{"compound": "α-cristobalite SiO₂ cut along the (101) plane and hydroxylated to 4.9 Q³ Si–OH groups per nm²", "system": "etch step (*O)3SiF + HF(g) + H2O(g) → (*O)2SiF2 + *OH + H2O(g) (HF breaking the Si-O back bond, with H2O as the proton's relay; biaxially strained by -2%), lateral cell size: 1.57 nm²", "method": "transition-state theory on HSE06-D3(BJ)//r²SCAN+rVV10 with a ωB97M-V cluster correction", "remark": "r2SCAN+rVV10 missed its lab check on barriers; the products lie above the transition state", "log₁₀[k(25 °C)/s⁻¹] for reaction from the adsorbed complex": -11.5, "log₁₀[k(250 °C)/s⁻¹] for reaction from the adsorbed complex": -1.7, "log₁₀[k(600 °C)/s⁻¹] for reaction from the adsorbed complex": 3.5}
{"compound": "clean Ge(001)-(2×1)", "system": "reaction S (adatom) + Ge (top layer) → S (top layer) + Ge (adatom) (an adatom's exchange into the top layer), 2.56 nm² simulation cell", "method": "transition-state theory on HSE06-D3(BJ)//r²SCAN+rVV10", "remark": "not checked against measurements", "base-10 logarithm of the barrier-crossing rate constant in s⁻¹ at 300 °C": 2.7, "base-10 logarithm of the barrier-crossing rate constant in s⁻¹ at 400 °C": 4.3, "base-10 logarithm of the barrier-crossing rate constant in s⁻¹ at 500 °C": 5.4}